Simulation summary

## Fe3Ba2O5 (P2/m)
PBE+U results
energy of formation: -2.1 eV per atom

## FeSi-type RuSi, under biaxial strain of +1.5% in the (001) plane, other dimensions fixed
CHGNet 0.3.0 (machine-learned potential) results
remark: without LO-TO splitting
top optical phonon: 222 cm⁻¹

## fluorite-type CoSi2 (Fm-3m)
SevenNet-l3i5 (machine-learned potential) results
bulk modulus: 182 GPa
observed: CoSi2 (Fm-3m): bulk modulus = 158 GPa (298 K, 660 A film on Si(100), from fitted C11 and C12, Brillouin scattering)

## CuAu-ordered InGaSb2 (P-4m2), -2.4% uniaxial strain along [100]
GGA-PBE results
energy relative to the unstrained cell: 3.689 meV/atom
uniaxial stress, positive in tension: -1.527 GPa

## ZrSnSr2S2O4 (I4/m)
GGA-PBEsol results
calculated smallest direct gap: 3.079 eV

## ordered InTe0.5S0.5 (Fmmm), (100)-plane biaxial strain: +1%
r2SCAN meta-GGA results
lattice constant a: 6.956 Å
lattice constant b: 11.87 Å
lattice constant c: 11.89 Å
density: 5.268 g/cm³
mean distance to the nearest neighbour: 2.826 Å
shortest distance from S to its first shell of neighbours: 2.504 Å

## PbSiAs2 (R3m)
PBE+D3(BJ) results
energy of formation: 0.2 eV per atom

## AlInNSb (R3m)
SevenNet-0 (machine-learned potential) results
lowest optical phonon at the zone centre (negative if imaginary): 29.95 cm⁻¹